DFT-r2SCAN gives a Zn atom (bonded to 4 O; 3.59 Å from the defect) at interstitial H (charge -1; as H on metal; nearest metals Ga at 1.6 Å, In at 2.3 Å, Zn at 2.7 Å, In at 2.8 Å and In at 3.3 Å) in amorphous multicomponent oxide with In, Ga and Zn cations in a mole ratio of 3:2:1 (remark: not checked against measurements; a learned potential made the glass; usually not the lowest form at this charge; without the cell's charged background, about 0.2 eV higher per unit of positive charge; with the core hole its sign may differ) an initial-state Zn 1s binding-energy shift (relative to its element's mean in the defect-free film) of 0.14 eV and an initial-state Zn 1s binding-energy shift (relative to the same atom without the defect) of -0.06 eV.
r²SCAN+rVV10 predicts that the reaction Ge-H* + SiH2Cl2 → Ge-SiH2Cl* + HCl (ligand exchange on a hydrogen-ended surface) on Ge(100)-(2×1)-H with singly H-terminated dimer atoms (1.28 nm² slab cell) has a zero-point correction to the activation barrier (from the adsorbed state) of -0.08 eV, a zero-point correction to the transition-state energy (relative to the separated reactants) of -0.06 eV, a zero-point correction to the adsorption energy before reaction of 0.02 eV and a zero-point correction to the reaction energy (from the separated reactants to the separated products) of -0.05 eV.